DFT results

compound & system & method & remark & result \\
\hline
amorphous SiO$_2$ with 4.1 OH groups/nm² & N atom (in a molecule with no bond to the surface; bonded to 2 H and N; accepting 2 H bonds from O; one of 2 alike) of intact adsorbed N2H4, coverage 0.69 per nm² & r2SCAN ΔSCF on r2SCAN+rVV10 geometries & its lab check passed, but had no case like this; one small patch, and a learned potential made the glass; the surface is metastable, as it has a lower form & core-level N 1s binding energy (from the vacuum level of the adsorbate-free surface, calibrated to one measured line) 407.03 eV \\
β-Si$_3$N$_4$(0001) slab terminated by 6.0 NH$_2$ and 6.0 NH per square nanometer of surface & surface N atom (bonded to 3 H and Si; donating an H bond to Cl, donating an H bond to N; level with the adsorbate-free surface's top heavy atom) beside reacted HCl (split into Cl (with no bond to the surface) and H (on N)), coverage 0.67 per nm² & HSE06 ΔSCF on r2SCAN+rVV10 geometries & its lab check passed, but had no case like this; other products may be lower & core-level N 1s binding energy (from the vacuum level of the adsorbate-free surface, calibrated to one measured line) 404.71 eV; core-level N 1s binding-energy shift (relative to the substrate's own line) 4.27 eV \\